{"formula": "rhombohedral Y2Sc3Ni3", "sg": "R3m", "xc": "r²SCAN", "net moment [μB per atom]": 0.00}
{"formula": "CrCoIrPdPtZn3", "sg": "P4/nmm", "xc": "r²SCAN", "remark": "the magnetic order is undecided", "net moment [μB per atom]": 0.34}
{"formula": "tetragonal YPtGe", "sg": "I41md", "xc": "r²SCAN", "net moment [μB per atom]": 0.00}
{"formula": "monoclinic Ag2Mg2SiO5", "sg": "Cc", "xc": "r²SCAN", "net moment [μB per atom]": 0.00}
{"formula": "orthorhombic CsMn4AsTe3", "sg": "Amm2", "xc": "r2SCAN+rVV10", "net moment [μB per atom]": 0.00}
{"formula": "hexagonal trilithium arsenide", "sg": "P63/mmc", "xc": "SCAN", "net moment [μB per atom]": 0.00}
{"formula": "monoclinic Fe3Ni3P2", "sg": "C2", "xc": "r²SCAN", "net moment [μB per atom]": 0.00}
{"formula": "hexagonal GaGeBi2", "sg": "P63/mmc", "xc": "r2SCAN+rVV10", "net moment [μB per atom]": 0.00}
{"formula": "orthorhombic AgZrNSe", "sg": "Pmn21", "xc": "r²SCAN", "net moment [μB per atom]": 0.00}
{"formula": "Ni2In2O5", "sg": "P-3", "xc": "r2SCAN+U", "net moment [μB per atom]": 0.00}
{"formula": "SnTeO4", "sg": "Pna21", "xc": "r2SCAN+rVV10", "net moment [μB per atom]": 0.00}
{"formula": "orthorhombic RhNbF8", "sg": "P2221", "xc": "r2SCAN+rVV10", "net moment [μB per atom]": 0.00}
{"formula": "triclinic ScSiBi4", "sg": "P-1", "xc": "r2SCAN+rVV10", "net moment [μB per atom]": 0.00}
{"formula": "trigonal Th2Fe9Si", "sg": "P3m1", "xc": "r²SCAN", "net moment [μB per atom]": 0.00}
{"formula": "monoclinic NiTi2N3", "sg": "C2/m", "xc": "r²SCAN", "net moment [μB per atom]": 0.00}
{"formula": "CdOI2", "sg": "C2/c", "xc": "r2SCAN+rVV10", "net moment [μB per atom]": 0.00}
{"formula": "trigonal Cu2NiWS5", "sg": "P3", "xc": "r2SCAN+rVV10", "remark": "the magnetic order is undecided", "net moment [μB per atom]": 0.05}
{"formula": "tetragonal Ni2Pd3Cu", "sg": "P4mm", "xc": "r²SCAN", "remark": "the magnetic order is undecided", "net moment [μB per atom]": 0.00}
{"formula": "orthorhombic Na5BO4", "sg": "I222", "xc": "r²SCAN", "net moment [μB per atom]": 0.00}
{"formula": "rhombohedral MoSbO5", "sg": "R-3m", "xc": "r2SCAN+rVV10", "remark": "the magnetic order is undecided", "net moment [μB per atom]": 0.00}
{"formula": "tetragonal Ni2ZrS4", "sg": "I41/a", "xc": "r2SCAN+rVV10", "net moment [μB per atom]": 0.00}
{"formula": "monoclinic TiNb5C4", "sg": "C2/m", "xc": "r²SCAN", "net moment [μB per atom]": 0.00}
{"formula": "monoclinic Ce2CoSe4", "sg": "Pc", "xc": "r²SCAN", "net moment [μB per atom]": 0.00}
{"formula": "monoclinic GdSc3O6", "sg": "Pc", "xc": "r²SCAN", "net moment [μB per atom]": 0.00}